According to TPSS, SiO2 (P6222) (remark: doubtful: it includes the strain energy of another functional's geometry) has a structural energy difference relative to the C2/c form of 11.12 meV/atom.